[r2SCAN+rVV10] S-substituted monoclinic HfO₂(1̄11) (0.8 O/nm² replaced, initially bare surface), lateral cell area of 1.31 nm²: back-bond scission count per cell = 0.0
[r²SCAN] indium nitride (InN) [P6₃mc], non-dissociated basal ⟨a⟩ screw dislocation, Burgers vector 1/3⟨11-20⟩, line along ⟨11-20⟩, core structure: glide set, reconstructed with a double period, dipole array with cores 17 Å apart (remark: not checked against measurements): minimum bond angle at the core = 84 deg, max. bond angle in the core region = 137 deg, minimum relative change in atomic Voronoi volume at the dislocation core, relative to bulk = -16.2 %, most positive relative deviation of a core atom's Voronoi cell volume from its bulk value = 21.1 %
[HSE06 (partly with r2SCAN force constants) + T-matrix and Boltzmann transport] indium gallium zinc oxide (ZnInGaO₄) [R3m], In-site Mg, ordered cell, q = -1, no phonon-electron scattering, n_def = 1e20 cm⁻³, isotropic average (remark: the same calculation in r2SCAN missed its lab check on dopants that give free carriers; the defect's scattering is probably a little low; the real, disordered material conducts heat much less well; probably a little high, from the phonon mesh): relative decrease in lattice thermal conductivity κ_L at 300 K = 8.2 %, additional thermal resistivity at 300 K = 3.5 m K/kW
[LC-ωPBE-D3(BJ)/SMD//B3LYP-D4 with no outer waters] the aqueous equilibrium [Zn(H2O)6]²⁺ + C6H5O7³⁻ ⇌ [Zn(C6H5O7)(H2O)3]⁻ + 3 H2O, ligand, in any protonation state: citrate (remark: the same calculation in ωB97M-V/SMD missed its lab check; the method's mean absolute error on like measurements is 8.8 log units): log₁₀ K_bind (25 °C) = 21.0
[ωB97X-D3(BJ)] the gas-phase ligand exchange IrF6 + AlH(CH3)2 → IrHF5 + Al(CH3)2F: 298 K reaction entropy at 1 bar = 35.7 J/(mol K), reaction zero-point energy change ΔE_ZPE = 2.7 kJ mol⁻¹
[optB88-vdW//rev-vdW-DF2] Cu(111) with adsorbed CuO (remark: the same calculation in rev-vdW-DF2 missed its lab check): adsorbate binding energy (negative = attractive) = -4.00 eV, reaction energy of formation from solid copper, gaseous H₂O and gaseous H₂ = 1.48 eV
[harmonic transition-state theory on optB88-vdW//rev-vdW-DF2] Al(CH₃)Br₂(a) → AlBr₂(a) + CH₃(a) on the tungsten (110) surface (remark: the same calculation in rev-vdW-DF2 missed its lab check on barriers; a bond is so stretched that an adsorbate may be little more than its pieces; only an estimate, as no saddle converged; a reactant or product has no intact minimum): log10 of the site-normalized backward rate constant in s⁻¹ at unit coverages, 300 °C = -4.8
[r2SCAN with half a core hole] amorphous InGaZnO_x (In/Ga/Zn molar ratio 5/1/6), O atom (neighbours Zn at 1.91 Å (which has 4 O), In at 2.06 Å (5 O), In at 2.20 Å (6 O), Zn at 2.26 Å (5 O)), quenched structure 2, no defects, broadening of 1 eV, energy axis shifted so the ZnO peak matches experiment (remark: such values missed their lab check; a learned potential made the glass): photon energy at which the O K-edge absorption cross section first reaches 0.25 Mb = 531.03 eV, spectral centroid E_c of the oxygen K-edge absorption in the range 528 to 548 eV = 538.72 eV, position of the 1st of 4 absorption peaks at the O K edge = 534.6 eV, energy of the 2nd of 4 peaks in the O K-edge XANES = 537.6 eV, energy of the 3rd of 4 absorption maxima at the oxygen K edge = 540.7 eV, oxygen K-edge absorption peak energy (4th of 4 peaks) = 543.7 eV
[r2SCAN+rVV10] N-substituted o-ZrO₂ (Pca2₁, polar) with N on 6.25% of anion sites and compensating vacancies on 3.12% of O sites, Zr₃₂O₅₈N₄ supercell, zero stress (remark: the polar phase is strongly distorted; a more distorted form of the stress-free polar phase is lower): Bader charge of Zr (average) = 2.66 e, Bader charge of N (average) = -1.73 e, Bader charge of O (average) = -1.35 e
[r²SCAN] intact O₂ molecule in the interstitial space of amorphous In–Ga–Zn oxide (In/Ga/Zn = 1/3/6), charge 0, as a triplet O2 molecule, with O bonded to Zn at 2.32 Å, and O bonded to no metal (remark: a learned potential made the glass): length of the O-O bond = 1.211 angstrom, highest harmonic frequency from a partial Hessian of the defect atoms only = 1516 cm⁻¹, Bader charge averaged over those O atoms = -0.08 e
[r2SCAN-D4//ωB97X-D3(BJ)] electron-impact fragmentation of C₂H₃ gas into the cation C₂H₂⁺ and the atomic anion H⁻, parent molecule: vinyl radical (remark: not checked against measurements): thermochemical threshold E_th(0 K) = 12.24 eV
[HSE06] wurtzite aluminum nitride, vacancy on the N sublattice neighboring N-site C, charge +1, spin 1/2, about Cs symmetry, nucleus: Al with 4 N at 1.89 Å, 3.13 Å from the atom with the most spin (remark: the isotropic part lacks core polarization): principal ²⁷Al hyperfine coupling of smallest magnitude = 8.13 MHz, principal ²⁷Al hyperfine coupling of second-largest magnitude = 8.14 MHz, ²⁷Al principal hyperfine constant A_ii (largest in magnitude) = 9.21 MHz